HSE06 gives an As dangling bond (backed by one As, one Ga and one In) with added SH near the interface of Al₂O₃ on As-terminated In₀.₅Ga₀.₅As(001) (within In₀.₅Ga₀.₅As at 1.3 Å from interface 2, formed by Al₂O₃ and the lower In₀.₅Ga₀.₅As(001) surface terminated by arsenic) (remark: one site in one model; a metastable level; a lower structure may be missing; the passivant doesn't stay bonded at the defect; the defect moves or rebonds away from this site; its depth differs with its charge; this method missed its lab check) a thermodynamic charge-state transition energy (-1/-2) from the valence band top of In₀.₅Ga₀.₅As of 0.49 eV.